Calculated properties

compound	space group	case	functional	remark	surface energy per unit area [J m⁻²]
Ru2CuO6	P42/mnm	(100) surface, 4.5 Å film	vdW-DF	doubtful: it includes the strain energy of another functional's geometry	1.00